DFT results

- perovskite CaHfO3, at 600 K: DFT (r2SCAN) frequency at 50% cumulative lattice thermal conductivity 66 cm⁻¹, frequency at 90% cumulative lattice thermal conductivity 322 cm⁻¹
- Sr2ZnTeO6 (No. 12): DFT (r2SCAN) (remark: without LO-TO splitting) highest optical phonon frequency at Γ 737 cm⁻¹
- YBi2ScO6 (R3): DFT (r2SCAN) largest ωLO among the polar modes 636 cm⁻¹
- Ge2OF4 (No. 9), p-type transport: r2SCAN with spin–orbit coupling (remark: The holes are so heavy that they may hop rather than move in bands, which the calculation assumes) Seebeck coefficient S at room temperature and doping concentration 1e+18 cm⁻³ 711 μV K⁻¹, Seebeck coefficient S at room temperature and doping concentration 1e+19 cm⁻³ 512 μV K⁻¹, Seebeck coefficient S at room temperature and doping concentration 1e+20 cm⁻³ 315 μV K⁻¹, Seebeck coefficient S at room temperature and doping concentration 1e+21 cm⁻³ 133 μV K⁻¹